DFT results

## Sc4GaC2Bi (P-6m2), (11-20) surface, 8.4 Å film
DFT (LDA) results
remark: doubtful: it includes the strain energy of another functional's geometry
surface energy σ: 1.43 J m-2

## intermetallic Ta$_4$W$_5$(101) surface (I4/mmm), 12.1 Å film
EAM (force field) results
surface energy σ: 2.69 J m-2

## Fe4Pd3Ni (C2/m), (010) surface, 4.1 Å film
DFT (PBEsol) results
surface energy σ: 2.24 J m-2

## LuSeO$_3$F(010) surface (P2$_1$/m), 13.8 Å film
DFT (PBEsol) results
surface energy σ: 0.44 J m-2

## Sc$_3$SiN(100) surface (P4/mbm), 9.1 Å film
hybrid DFT (HSE06) results
remark: doubtful: it includes the strain energy of another functional's geometry
surface energy σ: 1.40 J m-2

## intermetallic Mn$_5$Rh(10$\bar{1}$0) surface (P$\bar{6}$2m), 3.8 Å film
DFT (LDA) results
remark: doubtful: it includes the strain energy of another functional's geometry
surface energy σ: 3.59 J m-2

## intermetallic ZrAg$_5$(110) surface (P4/mmm), 8.3 Å film
HISS results
remark: doubtful: it includes the strain energy of another functional's geometry
surface energy σ: 1.09 J m-2

## Ga$_5$NAs$_4$(100) surface (Imm2), 5.8 Å film
BEEF-vdW results
remark: doubtful: it includes the strain energy of another functional's geometry
surface energy σ: 0.57 J m-2

## TbNiSb$_2$ (terbium nickel antimonide) (P4/nmm), (100) slab, 6.4 Å film
DFT (PBEsol) results
surface energy σ: 1.09 J m-2

## europium(II) hydride(001) surface (Pnma), 10.4 Å film
MACE-MPA-0+D3(BJ) (machine-learned potential) results
surface energy σ: 0.94 J m-2

## SrGaSiH (P3m1), (11-20) surface, 6.2 Å film
PET-MAD-S 1.6 (machine-learned potential) results
surface energy σ: 0.91 J m-2

## intermetallic MgMo$_4$Ir$_5$(101) surface (P4/mmm), 11.0 Å film
r²SCAN+rVV10 results
surface energy σ: 3.38 J m-2

## intermetallic Fe$_3$Co$_2$(110) surface (P4/mmm), 5.9 Å film
MACE-MPA-0 (machine-learned potential) results
surface energy σ: 2.40 J m-2

## CdGe$_2$O$_5$(010) surface (P$\bar{1}$), 9.9 Å film
DFT (LDA) results
remark: doubtful: it includes the strain energy of another functional's geometry
surface energy σ: 1.45 J m-2

## AcHO$_2$(100) surface (P2$_1$), 12.7 Å film
DFT (PBEsol) results
surface energy σ: 0.54 J m-2

## intermetallic ZrCu$_3$(0001) surface (P6$_3$/mmc), 6.3 Å film
DFT (PBEsol) results
surface energy σ: 1.94 J m-2